Computed values

crystal & system & functional & remark & result \\
\hline
dissociative electron attachment to gas-phase Ru(CO)2(PH3) producing Ru(CO)2⁻ and PH3 & - & CCSD(T)//ωB97X-D3(BJ) & not checked against measurements & thermodynamic threshold energy at 0 K 0.10 eV \\
amorphous SiO2 with 4.1 OH per nm² & surface O atom (bonded to 2 Si, and to Al of the adsorbate; 0.7 Å below the adsorbate-free surface's top heavy atom) beside reacted AlMe3 (split into C2H6Al (on O) and CH3 (on Si)), coverage 0.69 per nm² & HSE06 ΔSCF on r2SCAN+rVV10 geometries & its lab check passed, but had no case like this; one small patch, and a learned potential made the glass; the surface is metastable, as it has a lower form; other products may be lower & O 1s XPS binding energy referred to the vacuum level of the surface before adsorption and calibrated to a single measured peak 539.25 eV; O 1s CLS relative to the substrate component 1.08 eV \\
hydroxylated monoclinic ZrO2(-111), with 4.5 bridging OH per nm² & tetrakis(dimethylamido)hafnium adsorbed on a full inhibitor layer of trimethoxy(propyl)silane (bound by Si(nPr)(OMe)3 + H* → SiC5H13O2* + CH4O; 2.3 per nm²), less one molecule per cell,, 1.33 nm² cell, gas at 10 Pa & transition-state theory on optB88-vdW//r2SCAN+rVV10 & not checked against measurements; with estimated vibrations & log10(equilibrium coverage) of the molecularly adsorbed species at 250 °C, as a fraction of sites and with reactions neglected -0.9 \\
the gas-phase reaction Ru(OAc)3 → Ru(OAc)2 + OAc & - & PBE0-D3(BJ) & not checked against measurements & bond dissociation energy at 298 K (as an enthalpy) 308.4 kJ/mol; entropy of reaction at 298 K and 1 bar 199 J/(mol K) \\
amorphous Ga2O3 & O atom (neighbours Ga at 1.88 Å (which has 3 O), Ga at 1.92 Å (5 O), Ga at 1.93 Å (5 O); 2.9 Å from the defect) at an O vacancy (charge +1; the missing O was bonded to 3 Ga; nearest metals Ga at 1.8 Å, Ga at 1.9 Å, Ga at 2.2 Å, Ga at 3.4 Å and Ga at 3.5 Å) & HSE06 on r2SCAN geometries & not checked against measurements; a learned potential made the glass; this form is never the stable one in HSE06 & isotropic component of the ¹⁷O hyperfine tensor -59.1 MHz; ¹⁷O hyperfine principal value (smallest in magnitude) -45.1 MHz; oxygen-17 principal hyperfine parameter A of intermediate magnitude -45.6 MHz; principal value of A(¹⁷O) with the largest magnitude -86.6 MHz \\
inner-sphere complexation of [IrCl(H2O)5]²⁺ with Cl⁻ in water to give [IrCl2(H2O)4]⁺ and H2O & - & ωB97M-V/C-PCM//B3LYP-D4 with no outer waters & the same calculation in ωB97M-V/SMD missed its lab check; a structure keeps a stray imaginary mode & log10 of the association constant at 25 °C 13.0 \\
gas-phase dissociative ionization e⁻ + SiMeBr2 → SiMeBr + Br⁺ + 2 e⁻ & - & B2GP-PLYP-D3(BJ)//ωB97X-D3(BJ) & not checked against measurements & thermodynamic threshold energy at 0 K 14.37 eV \\
dissociative attachment of a free electron to an isolated CrS molecule producing Cr and S⁻ & - & PBE0-D3(BJ)//ωB97X-D3(BJ) & not checked against measurements & thermodynamic threshold energy at 0 K 1.01 eV \\
*AlF2 → *AlF + *F over Ru(0001) & - & optB88-vdW//rev-vdW-DF2 & this method puts whole depositions too far uphill & surface reaction energy ΔE, each adsorbate in its own cell 0.81 eV \\
Ge-H bond breaking in GeH3-H (etchant: HF, solvent: water) & 3 further explicit waters, etchant at 1 mol/L, an alternative to the lowest path found, associative path & ωB97M-V/SMD//B3LYP-D4 & this method missed its lab check; ωB97M-V's barriers for Ge and SiGe are far above those from measured etch rates & Gibbs energy of activation at 25 °C taken as the largest increase from the reactants or any preceding minimum 146.5 kJ/mol \\
one W atom on free-standing monolayer 1T-PtS2 with two S vacancies, one in each face and as close as they can be & - & HSE06+rVV10 on r2SCAN+rVV10 geometries & the same calculation in r2SCAN+rVV10 missed its lab check; the empty opening is metastable; a lower state that displaces an atom of the sheet isn't counted & E_sheet + E_free atom − E_sheet+atom at the most stable site 6.29 eV \\
gas-phase DEA reaction CHF2CHF + e⁻ → C2HF3⁻ + H & parent molecule: 1,2,2-trifluoroethyl radical & CCSD(T)//ωB97X-D3(BJ) & not checked against measurements & thermodynamic threshold energy at 0 K 2.48 eV \\
third transition state in the aqueous cleavage of the Si-O bond of SiF2-O in the ring SiF2O(SiH2O)4 (a cluster model of SiO2) by H3PO4 & 3 further explicit waters, etchant at 1 mol/L, associative path; at this point: Si-O breaks & ωB97M-V/SMD//B3LYP-D4 & - & Wiberg bond index of the Si–O bond to the leaving group 0.18; intrinsic atomic orbital (IAO) charge on the Si center 2.02 e; IAO charge q(O) of the leaving atom -0.87 e \\
reaction SiH* → H* + Si* on Sc/Si-terminated ScSi(010) (axes c < a < b) & - & harmonic transition-state theory on rev-vdW-DF2 & this method missed its lab check on barriers; the program warned about an electronic state & log10(kf/s⁻¹) at 200 °C 9.0; log10(kf/s⁻¹) at 300 °C 9.7; log10(kf/s⁻¹) at 400 °C 10.2; log10 of the site-normalized backward rate constant in s⁻¹ at unit coverages, 300 °C 8.2 \\
O⁻ formation from gaseous TaOF2 by electron-induced ion-pair dissociation, leaving TaF2⁺ & - & ωB97M-V//ωB97X-D3(BJ) & not checked against measurements & thermodynamic threshold energy at 0 K 14.46 eV \\
Langmuir–Hinshelwood step ZnCl(a) + H(a) → Zn(a) + HCl(a) on the (111) face of Ir & - & harmonic transition-state theory on RPBE//rev-vdW-DF2 & no saddle was found on the path & log₁₀(k1/s⁻¹), forward step, per site with θ = 1 for each adsorbed reactant, T = 200 °C -4.1; log₁₀(k1/s⁻¹), forward step, per site with θ = 1 for each adsorbed reactant, T = 300 °C -0.9; log₁₀(k1/s⁻¹), forward step, per site with θ = 1 for each adsorbed reactant, T = 400 °C 1.4; log10 of the site-normalized backward rate constant in s⁻¹ at unit coverages, 300 °C 13.1 \\
gas-phase RhHCl2 fragmenting into RhCl2 and atomic hydrogen & - & B2GP-PLYP-D3(BJ)//ωB97X-D3(BJ) & not checked against measurements; a ground state's spin is unsure & bond dissociation energy at 0 K 2.32 eV \\
HfO2(-111) (monoclinic, clean surface) & Si atom (in C3H9Si; bonded to 3 C, and to O of the surface) of reacted SiMe3(NHSiMe3) (split into C3H9Si (on O) and C3H10NSi (on Hf)), coverage 0.76 per nm² & r2SCAN on r2SCAN+rVV10 geometries & other products may be lower & Si Bader charge (ground state) 2.90 e; Bader charge of Si with the core hole (hole charge included) 2.23 e; core-hole-induced increase in the adsorbate's Bader electron count (overestimates CT) 0.25 \\
AlCpI2 adsorbed on Al-terminated Al3Ta(110) & - & detailed balance with unit sticking on r2SCAN+rVV10//rev-vdW-DF2 & the same calculation in rev-vdW-DF2 missed its lab check on binding energies & log10(k_des/s⁻¹) at 200 °C -8.8; log10(k_des/s⁻¹) at 300 °C -4.2; log10(k_des/s⁻¹) at 400 °C -1.0 \\
B3 aluminum monophosphide & Zr-for-Al substitution (ZrAl), charge +1, no free-carrier scattering, 1e20 defects/cm³ & PBEsol (partly with r2SCAN force constants) + T-matrix and Boltzmann transport & the same calculation in r2SCAN missed its lab check on dopants that give free carriers; the defect's scattering is probably a little low; from a small supercell, whose images affect the defect strongly & ⟨τph-def⁻¹⟩ at 1 THz (IFC perturbation only) 0.40 ns⁻¹; ⟨τph-def⁻¹⟩ at 1.5 THz (IFC perturbation only) 2.5 ns⁻¹; ⟨τph-def⁻¹⟩ at 2 THz (IFC perturbation only) 11 ns⁻¹; ⟨τph-def⁻¹⟩ at 3 THz (IFC perturbation only) 140 ns⁻¹; ⟨τph-def⁻¹⟩ at 4 THz (IFC perturbation only) 84 ns⁻¹; ⟨τph-def⁻¹⟩ at 6 THz (IFC perturbation only) 46 ns⁻¹ \\
CoSi thermal ALD with alternating CoCl2 and SiH2Cl2 pulses, CoCl2 first, on CoSi(100) with mixed Co–Si termination & doses: 10 Pa for 2 s then 100 Pa for 10 s, with 5 s purges & a mean-field microkinetic model on rev-vdW-DF2 (worse than guessing on published processes) & this model missed its lab check; growth from the precursor alone may be false; some by-products' volatility is assumed; self-limited growth, off the film's composition; growth may be false, as a reactant would probably just condense & net areal density of Co atoms added per cycle at 200 °C 6.2 atoms/nm²; net areal density of Si atoms added per cycle at 200 °C 11 atoms/nm² \\
gaseous S(O)H & name: hydridooxosulfur & CCSD(T)//ωB97X-D3(BJ) & not checked against measurements & ionisation energy (vertical) 9.94 eV; first adiabatic ionization energy 9.90 eV; EA (vertical) 1.11 eV; negative-ion vertical detachment energy 1.35 eV \\
fluorinated wurtzite ZnO (10-10) surface with an F coverage of 11.9 nm⁻² & reaction Zn(NH2)2* → Zn vacancy + Zn(NH2)2(g) at a top Zn atom (originally bonded to 4 F and 1 O), 1.34 nm² cell & HSE06-D3(BJ)//r2SCAN+rVV10 & not checked against measurements; the surface is metastable, as it has a lower form & E_des(etch product) 3.42 eV \\
beta-ZrF4 (100) & reaction Zr* + F* + HCOOH(g) → Zr(HCOO)* + HF(g) at a top Zr atom (originally bonded to 6 F), 1.54 nm² cell & ωB97M-V//r2SCAN+rVV10 & not checked against measurements & reaction energy of the ligand uptake step -0.54 eV \\